Simulation summary

Formula	Space group	Case	Theory	Remark	Result
CaInCl3	Cmcm	neutral Cl vacancy (site 2 of 2), 30-atom cell, from the pure elements	BEEF-vdW	doubtful: it includes the strain energy of another functional's geometry	formation enthalpy 4.12 eV
Zn2CdS3	Cmc21	(110) surface, 11.7 Å film	GGA-PBEsol	-	specific surface energy 0.45 J/m^2
PtB	Fmmm	-	HSE	-	computed band-gap energy 0.00 eV
Co3Ti4	P6_3/m	-	optB86b-vdW	doubtful: it includes the strain energy of another functional's geometry	E_form -0.32 eV/atom
Sc3InN4	Pmmn	(100) surface, 8.0 Å film	GGA-PBEsol	-	specific surface energy 2.61 J/m^2
Ti6ZrHfN8	Fmmm	-	mBEEF	doubtful: it includes the strain energy of another functional's geometry	E_form -1.80 eV/atom
InMgCa(001) surface	Pnma	d_slab = 13.1 Å	r²SCAN	-	average nearest-neighbor distance ⟨dNN⟩ 3.042 Å; film thickness measured between the outermost atomic centers 11.60 Å; shortest interatomic distance 2.896 Å
Fr5AuBr4	Fmmm	Se substituting for Br (site 2 of 2), 1 in 12	GGA-PBEsol	doubtful: it relaxed to a cell whose proportions differ from the given one's by over 8%	substitution energy 3.01 eV